[DFT-HSE06] B4 ZnO, oxygen–zinc divacancy (VO–VZn), charge +1, spin 1/2, about C1 symmetry, nucleus: Zn with 4 O at 1.93 to 2.00 Å, 2.0 Å from the atom with the most spin, the lower in isotropic coupling's size of 2 such (remark: the isotropic part lacks core polarization): principal ⁶⁷Zn hyperfine value (smallest in size) = -15.3 MHz, principal ⁶⁷Zn hyperfine value (middle in size) = -16.8 MHz, principal ⁶⁷Zn hyperfine value (largest in size) = -21.0 MHz